Simulation summary

## amorphous InGaZnO4 (cooled at 3 K/ps), 96 O atoms, defect-free, quenched sample 6
r²SCAN results
remark: not checked against measurements; a learned potential made the glass
average initial-state chemical shift in O 1s binding energy for the 8 atoms coordinated to 2 Ga and 1 Zn, with respect to the mean over all oxygen atoms: 0.17 eV
average initial-state chemical shift in O 1s binding energy for the 3 atoms coordinated to 2 Ga and 2 Zn, with respect to the mean over all oxygen atoms: 0.28 eV
average initial-state chemical shift in O 1s binding energy for the 8 atoms coordinated to 2 In and 1 Ga, with respect to the mean over all oxygen atoms: -0.18 eV
average initial-state chemical shift in O 1s binding energy for the 4 atoms coordinated to 2 In and 2 Ga, with respect to the mean over all oxygen atoms: 0.44 eV
average initial-state O 1s binding energy shift of the 9 atoms coordinated by 2 In, 1 Ga and 1 Zn relative to the overall O average: -0.04 eV
average initial-state chemical shift in O 1s binding energy for the 4 atoms coordinated to 2 In and 1 Zn, with respect to the mean over all oxygen atoms: -0.35 eV

## amorphous Ga-Zn oxide (Ga:Zn = 1:2), 14 O atoms (those within 4 Å of the defect) at an O vacancy (charge +2; the missing O was bonded to 1 Ga and 2 Zn; nearest metals Zn at 1.8 Å, Ga at 1.9 Å, Zn at 2.2 Å, Ga at 3.1 Å and Zn at 3.4 Å)
r²SCAN results
remark: not checked against measurements; a learned potential made the glass; includes a lasting rearrangement of the glass; without the cell's charged background, about 0.2 eV higher per unit of positive charge
average O 1s XPS binding-energy shift (initial-state approximation, referenced to the same atoms without the defect): 0.07 eV

## amorphous In-Ga-Zn oxide (In:Ga:Zn = 10:1:1), 12 O atoms (those within 4 Å of the defect) at an O vacancy (charge 0; the missing O was bonded to 2 In and 1 Ga; nearest metals Ga at 1.5 Å, In at 1.6 Å, In at 2.3 Å, In at 3.2 Å and In at 3.5 Å)
r²SCAN results
remark: not checked against measurements; a learned potential made the glass
average O 1s XPS binding-energy shift (initial-state approximation, referenced to the same atoms without the defect): 0.15 eV

## amorphous In-Ga oxide (In:Ga = 3:1), 12 non-hydroxyl O atoms (those within 4 Å of the defect) at interstitial H (charge +1; as a hydroxyl; nearest metals In at 2.4 Å, In at 2.4 Å, In at 2.8 Å, In at 2.9 Å and In at 2.9 Å)
r²SCAN results
remark: not checked against measurements; a learned potential made the glass; without the cell's charged background, about 0.2 eV higher per unit of positive charge
average O 1s XPS binding-energy shift (initial-state approximation, referenced to the same atoms without the defect): 0.23 eV